- CaPd₂Si [Pnma, #62]: r²SCAN highest vibration at Γ, without the longitudinal shift 338 cm⁻¹, lowest optical vibration 43 cm⁻¹, frequency of Ca in step with its own copies 190.1 cm⁻¹
- NiHfF₆ [R-3, #148]: r²SCAN+U highest vibration at Γ, without the longitudinal shift 655 cm⁻¹, share of the strongest infrared line in the strength of all 46 %, strength of the strongest infrared line 1127 km/mol per formula unit, strength per volume of all the infrared lines 21.48 km/mol per Å³, frequency of the strongest infrared line 499 cm⁻¹
- ZrBe13 [Fm-3c]: r²SCAN highest vibration at Γ, without the longitudinal shift 756 cm⁻¹, lowest optical vibration 172 cm⁻¹, root-mean-square frequency of the vibrations 535 cm⁻¹
- maricite-type AgMgVO₄: r²SCAN highest vibration at Γ, without the longitudinal shift 909 cm⁻¹, strongest Raman line between 120 and 400 cm⁻¹ 356 cm⁻¹, scattering efficiency of the strongest Raman line between 120 and 400 cm⁻¹ 152.1 10⁻⁹ per cm and steradian, share of the strongest Raman line between 120 and 400 cm⁻¹ in the spectrum's area 6 %, scattering efficiency of all the Raman lines between 120 and 400 cm⁻¹, longitudinal ones aside 591.2 10⁻⁹ per cm and steradian